Simulation summary

B3LYP-D4/C-PCM with no outer waters run on neutral complex [WO(C6H6O7)(OH)2] in water, distorted octahedral, singlet, ligand bound by 1 alcohol O and 2 carboxyl O, protonated at carboxyl O ×2; ligand, in any protonation state: citrate finished: bond length from W to the ligand's alcohol O = 1.926 Å, d_min(W–O_carboxyl) = 2.061 angstrom, d_max(W–O_carboxyl) = 2.404 angstrom, length of the terminal W–oxo bond = 1.711 angstrom, bond length R(W–OH) = 1.890 angstrom
transition-state theory on r²SCAN+rVV10 run on clean copper (111) surface, reaction [C4H9S]* + MoCl5 → Cl* + [C4H9S]MoCl4 at a full inhibitor layer of butanethiol (bound by BuSH → C4H9S* + ½ H2; 6.1 per nm²), less one molecule per cell,, at a gas pressure of 10 Pa, in a 1.48 nm² simulation cell (remark: not checked against measurements; each molecule is taken to wait as the bound ion; from a constrained structure, not a true saddle; the adsorbed precursor is ionized, so this holds only at about one per cell; the top may be a constrained point on the way into the layer; with estimated vibrations) finished: Arrhenius activation energy referenced to the adsorbed state at 400 °C = 0.30 eV, log10(ν / s⁻¹) of the reaction out of the adsorbed state at 400 °C = 12.2, log10 of the first-order rate constant for reaction of the adsorbed species, in s⁻¹, at 400 °C = 9.9
a mean-field microkinetic model on optB88-vdW//rev-vdW-DF2 (worse than guessing on published processes) run on thermal ALD of MoSi2 on Si-terminated tetragonal MoSi2(112) from MoBr4, then SiH4, doses: 10 Pa for 2 s then 100 Pa for 10 s, with 5 s purges (remark: this model missed its lab check; growth from the precursor alone may be false; some by-products' volatility is assumed; saturation is unsure, as dense layers rebuild the surface; self-limited growth, off the film's composition; the amount may depend on the film's assumed reach) finished: net GPC (Mo, 300 °C) = 1.8 atoms/nm², net GPC (Si, 300 °C) = 1.1 atoms/nm²
r²SCAN on r²SCAN+rVV10 geometries run on a free-standing (001) film of 8 cation layers cut from polar orthorhombic (Pca21) ZrO2, polar axis c, with 2 H2O taken up on each face per 27 Å² cell, faces named by its polarization as cut (remark: the same calculation in r2SCAN+rVV10 missed its lab check; the film left that phase as it relaxed, and what it became depends on the search; rough, as the bare film leaves this phase) finished: [E(slab + n H2O) − E(bare slab) − n E(H2O)]/n = -1.392 eV
HSE06 ΔSCF on r²SCAN+rVV10 geometries run on amorphous Si3N4 (NH2: 4.3 nm⁻², NH: 4.3 nm⁻²), C atom (bonded to 2 H and 2 C; one of 2 alike) of intact adsorbed butanal, adsorbed at an areal density of 0.86/nm² (remark: its lab check passed, but had no case like this; one small patch, and a learned potential made the glass; the surface is metastable, as it has a lower form; at best metastable, as a reacted form is lower) finished: C 1s binding energy (referenced to the vacuum level of the adsorbate-free surface, calibrated to one measured line) = 289.57 eV
ωB97X-D3(BJ) run on gas-phase oxidative-addition pathway from W(CO)5 + SiH4 to WH(SiH3)(CO)5 finished: Hirshfeld atomic charge on tungsten in reactant 1 = 0.13 e, d(Si–H) of the reacting bond in the second reactant = 1.48 angstrom, MBO(Si–H) for the reacting bond in the second reactant = 0.96, Hirshfeld partial charge on the Si atom of the second reactant = 0.29 e
ωB97M-V//ωB97X-D3(BJ) run on complex of Al(CH3)2Cl with atomic hydrogen that precedes the gas-phase abstraction yielding Al(CH3)2 and HCl, spin doublet (remark: not checked against measurements) finished: 298 K enthalpy referenced to the isolated reactants = -30.9 kJ mol⁻¹
ωB97M-V/SMD//B3LYP-D4 with 12 explicit outer waters run on the aqueous equilibrium [Mg(HO2)(H2O)5]⁺ ⇌ [Mg(HO2)(OH)(H2O)4] + H⁺, ligand, in any protonation state: peroxide (remark: this method missed its lab check; the method's mean absolute error on like measurements is 1.6 log units) finished: negative base-10 logarithm of the acid dissociation constant at 25 °C = 11.0, standard free energy of reaction (ΔG°_r, 25 °C) = 62.6 kJ mol⁻¹